Task: estimate the HSE result for VHgAg3O4 (P1) (carriers: electrons).
Answer: least vertical distance from the electrons' band to the next, near its edge, in HSE06, up to 5 eV 1.20 eV

Task: estimate the r²SCAN result for InAg2BO4 (I-4).
Answer: formation energy -1.3 eV per atom

Task: estimate the r²SCAN result for Cd3HgCs2Te5 (P-1).
Answer: bulk modulus 14 GPa

Task: estimate the r2SCAN+rVV10 result for Ca5Na2Si4S8 (P-3m1).
Answer: magnetic moment 0.0 μB per atom

Q: What does r2SCAN+rVV10 give for Pt2ZnTe2 (R-3m)?
A: The bulk modulus is 76 GPa.

Task: estimate the r²SCAN result for TiScN2 (Fd-3m).
Answer: least plasma energy over polarisations 5.04 eV, ratio of the second-greatest to the greatest of the three principal plasma energies 1, share of sunlight that a flat surface absorbs 44 %, transmittance of daylight through a film 200 nm thick 1 %, plasmonic quality −ε1/ε2 at 555 nm 0.00 and reflectance at 555 nm 21 %

Task: estimate the r²SCAN result for ZnSi4C4 (P-3m1).
Answer: density 3.61 g/cm³, energy above competing phases 189 meV/atom, cohesive energy 5.70 eV/atom and states at Fermi level 0.02 per eV per atom

Task: estimate the r2SCAN+rVV10 result for a (10-14)-oriented surface of ordered Sn0.5Ge0.5Te (R3m).
Answer: surface energy 0.3 J/m²

Q: What does G0W0@r2SCAN, with spin-orbit coupling where it matters, at 300 K give for KBC5 (Pmm2) (start: r²SCAN, carriers: electrons)?
A: The density-of-states mass of the electrons by G0W0 is 0.34 mₑ.

Task: estimate the r²SCAN result for a (110)-oriented surface of ordered Hg0.5Cd0.5Te (I-42d).
Answer: surface energy 0.2 J/m²

Q: What does HSE give for InGeAsS (P6_3mc)?
A: The calculated least direct gap is 1.29 eV.

Task: estimate the GGA-PBEsol result for Mo4BP3 (P6_3/mmc).
Answer: calculated band gap 0.0 eV

Q: What does GGA-PBEsol give for Li5V4N8 (P1)?
A: The density is 3.17 g/cm³, the energy above competing phases is 99 meV/atom and the states at Fermi level is 0.33 per eV per atom.

Q: What does r2SCAN+rVV10 give for GaLiGe2Si5As2 (P31m)?
A: The density is 3.64 g/cm³, the energy above competing phases is 37 meV/atom and the cohesive energy is 4.07 eV/atom.

Q: What does r2SCAN with spin-orbit coupling give for CdHg2Ag2Te4 (I-42m)?
A: The inversion energy by r2SCAN (negative if inverted) is 0.43 eV.

Q: What does r²SCAN give for Ti4SiN3 (P6_3/mmc)?
A: The volume is 11 Å³ per atom.

Q: What does r2SCAN+U, at 300 K with vibrations give for TiTa2O6 (P42/mnm)?
A: The volume at 300 K with vibrations by r2SCAN+U is 11.84 Å³ per atom.

Q: What does r²SCAN give for ordered Sr2AgHg0.5Cd1.5V3O12 (C2/c)?
A: The lattice thermal conductivity along a at 300 K by the Boltzmann equation in r2SCAN is 0.91 W/(m K), the lattice thermal conductivity along b at 300 K by the Boltzmann equation in r2SCAN is 1.05 W/(m K), the lattice thermal conductivity along c at 300 K by the Boltzmann equation in r2SCAN is 1.10 W/(m K), the free path beyond which half of the heat is carried at 300 K by the Boltzmann equation in r2SCAN is 2.5 nm, the mean lattice thermal conductivity with one isotope of each element at 300 K by the Boltzmann equation in r2SCAN is 1.02 W/(m K) and the share of the heat-carrying phonons' scattering that is by four-phonon collisions at 300 K by the Boltzmann equation in r2SCAN is 19.0 %.

Task: estimate the r2SCAN+rVV10 result for BiCuBa2 (Fm-3m).
Answer: bulk modulus 31 GPa

Q: What does r2SCANh give for ferroelectric perovskite TiCdO3 (Pna2_1)?
A: The magnetic moment is 0.0 μB per atom.

Q: What does LDA give for InCu3 (P6_3/mmc)?
A: The formation energy is 0.0 eV per atom.

Q: What does r²SCAN give for PbRh3Ge2 (P-62m)?
A: The volume is 18 Å³ per atom.

Task: estimate the r2SCAN+rVV10 result for BeZnS2 (I-42d).
Answer: formation energy -1.1 eV per atom

Q: What does HSE give for Cs2Hg2ZnSnSb4 (P42/mcm)?
A: The volume is 35 Å³ per atom.

Q: What does r²SCAN give for Ca2Ge3O8 (C2/m) (temperature: 300)?
A: The lattice thermal conductivity along c at 300 K by the Boltzmann equation in r2SCAN is 10.10 W/(m K).

Task: estimate the DD-RSH-CAM with spin-orbit coupling result for C4H11NBr2 (Pnma).
Answer: calculated band gap 7.5 eV

Task: estimate the r²SCAN result for ReNbCrBa2KO9 (P6_3mc).
Answer: bulk modulus 139 GPa

Q: What does r²SCAN give for NbSc4N5 (I4/m)?
A: The magnetic moment is 0.0 μB per atom.

Task: estimate the GGA-PBEsol result for RuC (F-43m).
Answer: volume 11 Å³ per atom

Q: What does r2SCAN with the coupling to phonons give for Mo2NbTi3C6 (C2/m)?
A: The Sommerfeld coefficient γ in r2SCAN is 19.42 mJ/(mol K²).

Q: What does r2SCAN+rVV10 give for FeTaTe3 (P21/m)?
A: The formation energy is -0.3 eV per atom.

Task: estimate the G0W0@r2SCAN, with spin-orbit coupling where it matters, at 300 K result for Pd2S3 (Pmmn).
Answer: density-of-states mass of the electrons by G0W0 2.19 mₑ